Computed values

We ran r²SCAN on molecular O<sub>2</sub> at an interstitial site in a-InGaZnO<sub>4</sub> generated with a cooling rate of 3 K/ps (mean over sites beside voids) (remark: a learned potential made the glass; not checked against measurements, and a related check on crystals missed) and found that its (-2/0) charge transition level below the CBM is 0.33 eV, its (-1/0) charge transition level below the CBM is 0.43 eV and its (-2/-1) charge transition level below the CBM is 0.23 eV.